{"formula": "barium-doped HfO2, monoclinic P21/c polymorph, 3.12% cation-site substitution, 1.56% of O sites vacant as compensation", "case": "polar-phase (001) in-plane lattice, ε_∥ = +1%, this phase in its lowest-energy epitaxial orientation, single quasirandom Hf31BaO63 supercell", "xc": "r2SCAN+rVV10", "effective number of nearest neighbors of Ba": 5.8, "average length of bonds to Ba [Å]": 2.553, "effective number of nearest neighbors of Hf": 6.6, "average length of bonds to Hf [Å]": 2.131, "effective number of nearest neighbors of O": 3.4, "average length of bonds to O [Å]": 2.133}